DFT results

Formula; Space group; Case; Functional; Plasma frequency of the conduction electrons [eV]
La₂AlI₃; #164; wavelength: 555, thickness: 200; r2SCAN, from the optical spectrum; 2.43
Bi₂GaS₄; #115; -; r2SCAN, from the optical spectrum; 4.58
KCa₃N₁₂; #191; wavelength: 633, thickness: 10; r2SCAN, from the optical spectrum; 2.18
Y₃BiMgSe₃; #221; -; r2SCAN+rVV10, from the optical spectrum; 4.32
Cu₁₃Al₂SnS₁₆; #25; -; r2SCAN, from the optical spectrum; 2.35
In3Se4; R-3m; wavelength: 633, thickness: 10; r2SCAN, from the optical spectrum; 3.34
Sc₅N₄F; #87; -; r2SCAN, from the optical spectrum; 4.52
K₂Cu₃Se₃; #193; -; r2SCAN+rVV10, from the optical spectrum; 2.91